DFT results

## C14H14Cl2N4Zn (space group P21, #4), V_{Cl} defect, crystallographic site 2a located at 0.08, 0.18, 0.37
r²SCAN+rVV10 with HSE06 band edges results
emission width at 300 K (hole capture at charge 0): 0.67 eV

## 2H-aluminum nitride, C_{N}–C_{N} center
HSE06 results
remark: C_N–C_N(+3) may not be converged
binding energy (positive if they attract) (C_N(+1) + C_N(+1) + h⁺ → C_N–C_N(+3)): 3.12 eV

## stannite Cu2BeSnS4, Al_{Sn} defect, at the chemical potential limit most favorable to the defect
r²SCAN with HSE06 band edges results
formation energy with Fermi level at valence band top (charge 0): 0.83 eV
formation energy with Fermi level at valence band top (charge -1): 0.91 eV

## InGaZnO4 (IGZO) (space group P2/m, #10), Sn_{Ga}–V_{In} center, ordered arrangement of the alloy atoms
r2SCAN results
remark: Sn_Ga–v_In(-1) can rearrange into a lower defect; Sn_Ga–v_In(-2) can rearrange into a lower defect; Sn_Ga–v_In can rearrange into a lower defect
transition level above valence band (-1/-2): 0.46 eV

## Na2Te2O5 (sodium ditellurite) (space group C2/c, #15), Na_{Te} defect, Wyckoff site 8f, x = 0.06, y = 0.5, z = 0.18
HSE06 results
transition level above valence band (-1/-2): 2.33 eV
transition level below conduction band (-1/-2): 1.76 eV
transition level above valence band (-2/-3): 2.67 eV
transition level below conduction band (-2/-3): 1.42 eV

## BaTeO3 (barium tellurite) (space group P21/m, #11), (001)-oriented surface, O termination above Te
r2SCAN results
outer atoms move out from slab middle (O): -0.28 Å

## FeCo3 (space group P4/mmm), (100) surface, ending in half a plane of Co over FeCo
r2SCAN results
tensile surface stress averaged over directions: 0.7 N/m

## Sr2PdO3 (space group Immm), (110) surface, ending in O over Sr2PdO2, from the bulk band edges
HSE06 results
electron affinity: 4.1 eV

## Cd2SnSiP4 (space group I-4), Al on Si's site, in the growth that favours it most
r²SCAN with HSE06 band edges results
formation energy with Fermi level in mid gap: 0.20 eV

## Mg2B24C(110) (space group P-4n2, #118), B termination above Mg and, on the other side, 2 B termination above 2 B and 2 B
r2SCAN results
mean surface energy: 3.09 J/m²
filled surface states above valence top: 0.73 eV
empty surface states below conduction bottom: 1.38 eV
mean tensile surface stress averaged over directions: 0.2 N/m

## Ca3In2As4 (space group Pnnm, #58), V_{Ca}^{0} defect, 4g position, fractional coordinates 0.28, 0.2, 0, Ca-rich chemical potential
r²SCAN+rVV10 results
formation energy: 4.1 eV

## half-Heusler DyNiBi, C_{Bi} defect, at the chemical potential limit most favorable to the defect
r²SCAN with HSE06 band edges results
formation energy with Fermi level in mid gap: 3.03 eV